{"compound": "Cs4TeSe", "space_group": "P4/mmm", "method": "r²SCAN+rVV10", "rms displacement along one axis at 0 K (Cs) [Å]": 0.054, "rms displacement along one axis at 0 K (Te) [Å]": 0.051, "rms displacement along one axis at 0 K (Se) [Å]": 0.056}
{"compound": "BaIn2", "space_group": "Imma, no. 74", "method": "DFT-r2SCAN", "rms displacement along one axis at 0 K (Ba) [Å]": 0.043, "rms displacement along one axis at 0 K (In) [Å]": 0.042}
{"compound": "ZrPdGe", "space_group": "Pnma", "method": "DFT-r2SCAN", "rms displacement along one axis at 0 K (Zr) [Å]": 0.035, "rms displacement along one axis at 0 K (Pd) [Å]": 0.036, "rms displacement along one axis at 0 K (Ge) [Å]": 0.037}
{"compound": "Cu4Al", "space_group": "P213, no. 198", "method": "DFT-r2SCAN", "rms displacement along one axis at 0 K (Cu) [Å]": 0.044, "rms displacement along one axis at 0 K (Al) [Å]": 0.049}
{"compound": "ilmenite-type magnesium metagermanate", "method": "DFT-r2SCAN", "rms displacement along one axis at 0 K (Mg) [Å]": 0.048, "rms displacement along one axis at 0 K (Ge) [Å]": 0.032, "rms displacement along one axis at 0 K (O) [Å]": 0.050}
{"compound": "CsPO2N2H4", "space_group": "P43212, no. 96", "method": "DFT-r2SCAN", "rms displacement along one axis at 0 K (Cs) [Å]": 0.049, "rms displacement along one axis at 0 K (P) [Å]": 0.051, "rms displacement along one axis at 0 K (O) [Å]": 0.072, "rms displacement along one axis at 0 K (N) [Å]": 0.073, "rms displacement along one axis at 0 K (H) [Å]": 0.138}
{"compound": "TiIrSi", "space_group": "Pnma, no. 62", "method": "DFT-r2SCAN", "rms displacement along one axis at 0 K (Ti) [Å]": 0.044, "rms displacement along one axis at 0 K (Ir) [Å]": 0.028, "rms displacement along one axis at 0 K (Si) [Å]": 0.044}
{"compound": "Pt2Te3", "space_group": "R-3m", "method": "r²SCAN+rVV10", "rms displacement along one axis at 0 K (Pt) [Å]": 0.030, "rms displacement along one axis at 0 K (Te) [Å]": 0.035}
{"compound": "ordered In0.5Ga0.5F3", "space_group": "R-3, no. 148", "method": "DFT-r2SCAN", "rms displacement along one axis at 0 K (In) [Å]": 0.035, "rms displacement along one axis at 0 K (Ga) [Å]": 0.038, "rms displacement along one axis at 0 K (F) [Å]": 0.063}
{"compound": "MgIr2O6", "space_group": "P42/mnm, no. 136", "method": "DFT-r2SCAN", "rms displacement along one axis at 0 K (Mg) [Å]": 0.047, "rms displacement along one axis at 0 K (Ir) [Å]": 0.024, "rms displacement along one axis at 0 K (O) [Å]": 0.050}
{"compound": "Na4B2O5", "space_group": "C2/c", "method": "DFT-r2SCAN", "rms displacement along one axis at 0 K (Na) [Å]": 0.065, "rms displacement along one axis at 0 K (B) [Å]": 0.055, "rms displacement along one axis at 0 K (O) [Å]": 0.063}
{"compound": "Ba2OI2", "space_group": "Ibam, no. 72", "method": "r²SCAN+rVV10", "rms displacement along one axis at 0 K (Ba) [Å]": 0.043, "rms displacement along one axis at 0 K (O) [Å]": 0.064, "rms displacement along one axis at 0 K (I) [Å]": 0.048}